Calculated properties

formula, symmetry, method, volume [Å³ per atom]
PtSi2Ti, "Pmc2_1, no. 26", PBE, 15